Calculated properties

hexagonal Mg14InBi (space group #187); r2SCAN; 11 component of the elastic stiffness tensor in Voigt notation 67.9 GPa; 12 component of the elastic stiffness tensor in Voigt notation 31.0 GPa; 13 component of the elastic stiffness tensor in Voigt notation 27.2 GPa; 33 component of the elastic stiffness tensor in Voigt notation 69.3 GPa; 44 component of the elastic stiffness tensor in Voigt notation 15.4 GPa
triclinic Ca2TiSnSi2O10 (space group #2); r2SCAN; 45 component of the elastic stiffness tensor in Voigt notation 21.0 GPa; 46 component of the elastic stiffness tensor in Voigt notation 9.5 GPa; 56 component of the elastic stiffness tensor in Voigt notation 14.6 GPa
monoclinic C4H14O8P2Zn (space group #15); r2SCAN+rVV10; 44 component of the elastic stiffness tensor in Voigt notation 13.7 GPa; 55 component of the elastic stiffness tensor in Voigt notation 14.8 GPa; 66 component of the elastic stiffness tensor in Voigt notation 8.6 GPa; 15 component of the elastic stiffness tensor in Voigt notation -23.1 GPa; 25 component of the elastic stiffness tensor in Voigt notation -5.3 GPa; 35 component of the elastic stiffness tensor in Voigt notation -4.1 GPa
monoclinic BaSb2S4 (space group #14); r2SCAN+rVV10; 46 component of the elastic stiffness tensor in Voigt notation -0.8 GPa
Fe3Al5O12 (space group C2/m); r2SCAN+U; 46 component of the elastic stiffness tensor in Voigt notation -30.0 GPa
tetragonal ZrTiGe2Te2 (space group #99); r2SCAN+rVV10; 11 component of the elastic stiffness tensor in Voigt notation 181 GPa; 12 component of the elastic stiffness tensor in Voigt notation 47.8 GPa; 13 component of the elastic stiffness tensor in Voigt notation 32.1 GPa; 33 component of the elastic stiffness tensor in Voigt notation 32.3 GPa; 44 component of the elastic stiffness tensor in Voigt notation 36.0 GPa; 66 component of the elastic stiffness tensor in Voigt notation 84.4 GPa
rhombohedral Sr2Pd2Zn15 (space group #166); r2SCAN; 11 component of the elastic stiffness tensor in Voigt notation 145 GPa; 12 component of the elastic stiffness tensor in Voigt notation 53.1 GPa; 13 component of the elastic stiffness tensor in Voigt notation 43.8 GPa; 33 component of the elastic stiffness tensor in Voigt notation 133 GPa; 44 component of the elastic stiffness tensor in Voigt notation 31.0 GPa; 14 component of the elastic stiffness tensor in Voigt notation -1.0 GPa
monoclinic Zr6Sb2N (space group #12); r2SCAN; 46 component of the elastic stiffness tensor in Voigt notation 14.7 GPa
Li16Ta2ON8 (space group R-3); r2SCAN; 15 component of the elastic stiffness tensor in Voigt notation 21.4 GPa
MgHgS2 (space group Cm); r2SCAN; 11 component of the elastic stiffness tensor in Voigt notation 85.6 GPa; 12 component of the elastic stiffness tensor in Voigt notation 44.8 GPa; 13 component of the elastic stiffness tensor in Voigt notation 47.2 GPa; 22 component of the elastic stiffness tensor in Voigt notation 83.6 GPa; 23 component of the elastic stiffness tensor in Voigt notation 48.0 GPa; 33 component of the elastic stiffness tensor in Voigt notation 78.4 GPa
monoclinic Zr3AsTe3 (space group #11); r2SCAN+rVV10; 44 component of the elastic stiffness tensor in Voigt notation 31.6 GPa; 55 component of the elastic stiffness tensor in Voigt notation 28.7 GPa; 66 component of the elastic stiffness tensor in Voigt notation 54.6 GPa; 15 component of the elastic stiffness tensor in Voigt notation -0.6 GPa; 25 component of the elastic stiffness tensor in Voigt notation -2.5 GPa; 35 component of the elastic stiffness tensor in Voigt notation -2.2 GPa
rhombohedral Y2Ni2Se (space group #166); r2SCAN; 11 component of the elastic stiffness tensor in Voigt notation 149 GPa; 12 component of the elastic stiffness tensor in Voigt notation 76.6 GPa; 13 component of the elastic stiffness tensor in Voigt notation 56.3 GPa; 33 component of the elastic stiffness tensor in Voigt notation 150 GPa; 44 component of the elastic stiffness tensor in Voigt notation 32.5 GPa; 14 component of the elastic stiffness tensor in Voigt notation -7.8 GPa
rhombohedral Nb2Cr3Al (space group #166); r2SCAN; 11 component of the elastic stiffness tensor in Voigt notation 346 GPa; 12 component of the elastic stiffness tensor in Voigt notation 196 GPa; 13 component of the elastic stiffness tensor in Voigt notation 116 GPa; 33 component of the elastic stiffness tensor in Voigt notation 384 GPa; 44 component of the elastic stiffness tensor in Voigt notation 96.9 GPa; 14 component of the elastic stiffness tensor in Voigt notation 4.4 GPa
tetragonal La2Pd3CuP4 (space group #115); r2SCAN; 11 component of the elastic stiffness tensor in Voigt notation 181 GPa; 12 component of the elastic stiffness tensor in Voigt notation 97.2 GPa; 13 component of the elastic stiffness tensor in Voigt notation 95.4 GPa; 33 component of the elastic stiffness tensor in Voigt notation 192 GPa; 44 component of the elastic stiffness tensor in Voigt notation 57.9 GPa; 66 component of the elastic stiffness tensor in Voigt notation 35.6 GPa
hohmannite (Fe2O(SO4)2·8H2O); r2SCAN+U+rVV10; 44 component of the elastic stiffness tensor in Voigt notation 16.7 GPa; 55 component of the elastic stiffness tensor in Voigt notation 15.9 GPa; 66 component of the elastic stiffness tensor in Voigt notation 19.0 GPa; 14 component of the elastic stiffness tensor in Voigt notation 0.4 GPa; 15 component of the elastic stiffness tensor in Voigt notation 8.7 GPa; 16 component of the elastic stiffness tensor in Voigt notation 3.1 GPa
triclinic Y4B3C4 (space group #2); r2SCAN; 11 component of the elastic stiffness tensor in Voigt notation 176 GPa; 12 component of the elastic stiffness tensor in Voigt notation 60.8 GPa; 13 component of the elastic stiffness tensor in Voigt notation 30.3 GPa; 22 component of the elastic stiffness tensor in Voigt notation 253 GPa; 23 component of the elastic stiffness tensor in Voigt notation 49.7 GPa; 33 component of the elastic stiffness tensor in Voigt notation 238 GPa
tetragonal Sc3Ir5B2 (space group #127); r2SCAN; 11 component of the elastic stiffness tensor in Voigt notation 370 GPa; 12 component of the elastic stiffness tensor in Voigt notation 142 GPa; 13 component of the elastic stiffness tensor in Voigt notation 158 GPa; 33 component of the elastic stiffness tensor in Voigt notation 367 GPa; 44 component of the elastic stiffness tensor in Voigt notation 128 GPa; 66 component of the elastic stiffness tensor in Voigt notation 124 GPa
cubic Hf2CoIr (space group #225); r2SCAN; 11 component of the elastic stiffness tensor in Voigt notation 264 GPa; 12 component of the elastic stiffness tensor in Voigt notation 145 GPa; 44 component of the elastic stiffness tensor in Voigt notation 83.2 GPa
MgOs3B4 (space group Cmcm); r2SCAN; 44 component of the elastic stiffness tensor in Voigt notation 120 GPa; 55 component of the elastic stiffness tensor in Voigt notation 149 GPa; 66 component of the elastic stiffness tensor in Voigt notation 201 GPa
tetragonal Y2RuRh (space group #123); r2SCAN; 11 component of the elastic stiffness tensor in Voigt notation 198 GPa; 12 component of the elastic stiffness tensor in Voigt notation 83.2 GPa; 13 component of the elastic stiffness tensor in Voigt notation 74.4 GPa; 33 component of the elastic stiffness tensor in Voigt notation 205 GPa; 44 component of the elastic stiffness tensor in Voigt notation 39.7 GPa; 66 component of the elastic stiffness tensor in Voigt notation 39.5 GPa
rhombohedral NiPt2Sn4 (space group #166); r2SCAN; 11 component of the elastic stiffness tensor in Voigt notation 169 GPa; 12 component of the elastic stiffness tensor in Voigt notation 103 GPa; 13 component of the elastic stiffness tensor in Voigt notation 81.8 GPa; 33 component of the elastic stiffness tensor in Voigt notation 201 GPa; 44 component of the elastic stiffness tensor in Voigt notation 51.6 GPa; 14 component of the elastic stiffness tensor in Voigt notation 5.7 GPa
monoclinic La4Ag3In2 (space group #12); r2SCAN; 46 component of the elastic stiffness tensor in Voigt notation -4.2 GPa
orthorhombic Bi2NiRuO8 (space group #65); r2SCAN+U; 44 component of the elastic stiffness tensor in Voigt notation 86.9 GPa; 55 component of the elastic stiffness tensor in Voigt notation 73.3 GPa; 66 component of the elastic stiffness tensor in Voigt notation 34.5 GPa
orthorhombic C2A (Ca2Al2O5) (space group #69); r2SCAN; 44 component of the elastic stiffness tensor in Voigt notation 103 GPa; 55 component of the elastic stiffness tensor in Voigt notation 106 GPa; 66 component of the elastic stiffness tensor in Voigt notation 70.3 GPa
triclinic MgCr2O2(PO4)2 (space group #2); r2SCAN+U; 11 component of the elastic stiffness tensor in Voigt notation 206 GPa; 12 component of the elastic stiffness tensor in Voigt notation 46.8 GPa; 13 component of the elastic stiffness tensor in Voigt notation 70.4 GPa; 22 component of the elastic stiffness tensor in Voigt notation 265 GPa; 23 component of the elastic stiffness tensor in Voigt notation 72.6 GPa; 33 component of the elastic stiffness tensor in Voigt notation 250 GPa
cubic TaCoIrAl (space group #216); r2SCAN; 11 component of the elastic stiffness tensor in Voigt notation 315 GPa; 12 component of the elastic stiffness tensor in Voigt notation 196 GPa; 44 component of the elastic stiffness tensor in Voigt notation 145 GPa
orthorhombic Cr2Pd6Au (space group #69); r2SCAN; 11 component of the elastic stiffness tensor in Voigt notation 205 GPa; 12 component of the elastic stiffness tensor in Voigt notation 150 GPa; 13 component of the elastic stiffness tensor in Voigt notation 134 GPa; 22 component of the elastic stiffness tensor in Voigt notation 211 GPa; 23 component of the elastic stiffness tensor in Voigt notation 143 GPa; 33 component of the elastic stiffness tensor in Voigt notation 211 GPa
BiCu2O4 (space group I41/a); r2SCAN; 11 component of the elastic stiffness tensor in Voigt notation 210 GPa; 12 component of the elastic stiffness tensor in Voigt notation 108 GPa; 13 component of the elastic stiffness tensor in Voigt notation 115 GPa; 33 component of the elastic stiffness tensor in Voigt notation 359 GPa; 44 component of the elastic stiffness tensor in Voigt notation 39.9 GPa; 66 component of the elastic stiffness tensor in Voigt notation 41.8 GPa
ilmenite-type NaNbO3 (space group R-3); r2SCAN; 11 component of the elastic stiffness tensor in Voigt notation 214 GPa; 12 component of the elastic stiffness tensor in Voigt notation 104 GPa; 13 component of the elastic stiffness tensor in Voigt notation 32.5 GPa; 33 component of the elastic stiffness tensor in Voigt notation 102 GPa; 44 component of the elastic stiffness tensor in Voigt notation 31.1 GPa; 14 component of the elastic stiffness tensor in Voigt notation 5.8 GPa
Y6BiAs3Se2 (space group C2/m); r2SCAN+rVV10; 11 component of the elastic stiffness tensor in Voigt notation 178 GPa; 12 component of the elastic stiffness tensor in Voigt notation 26.1 GPa; 13 component of the elastic stiffness tensor in Voigt notation 31.9 GPa; 22 component of the elastic stiffness tensor in Voigt notation 146 GPa; 23 component of the elastic stiffness tensor in Voigt notation 66.8 GPa; 33 component of the elastic stiffness tensor in Voigt notation 138 GPa
orthorhombic SrNi5P2 (space group #71); r2SCAN; 11 component of the elastic stiffness tensor in Voigt notation 209 GPa; 12 component of the elastic stiffness tensor in Voigt notation 85.0 GPa; 13 component of the elastic stiffness tensor in Voigt notation 78.4 GPa; 22 component of the elastic stiffness tensor in Voigt notation 295 GPa; 23 component of the elastic stiffness tensor in Voigt notation 50.0 GPa; 33 component of the elastic stiffness tensor in Voigt notation 189 GPa
triclinic Mg3V4(PO4)6 (space group #2); r2SCAN+U; 24 component of the elastic stiffness tensor in Voigt notation 10.2 GPa; 25 component of the elastic stiffness tensor in Voigt notation -8.2 GPa; 26 component of the elastic stiffness tensor in Voigt notation -1.6 GPa; 34 component of the elastic stiffness tensor in Voigt notation 0.6 GPa; 35 component of the elastic stiffness tensor in Voigt notation -9.4 GPa; 36 component of the elastic stiffness tensor in Voigt notation -1.6 GPa